Calculated properties

| Crystal | Space group | System | Functional | Vacuum work function [eV] | observed |
|---|---|---|---|---|---|
| Zr6FeAl2 | #189 | (10-10)-oriented surface, outermost layer Zr, subsurface Al | DFT (r2SCAN) | 3.9 | - |
| simple cubic Bi | Pm-3m | (110) surface, ending in Bi over Bi | r2SCAN+rVV10 | 4.1 | Bi (rhombohedral, R-3m): work function = 4.34 eV |
| PdAsSe | #198 | (210)-oriented surface, outermost layer As, subsurface a half-occupied layer of Pd, Se, Se and Se | DFT (r2SCAN) | 5.1 | - |
| Ta3Ni2Si | #227 | (110)-oriented surface, outermost layer a half-occupied layer of Ni, subsurface Ta2Ni2Si | DFT (r2SCAN) | 4.2 | - |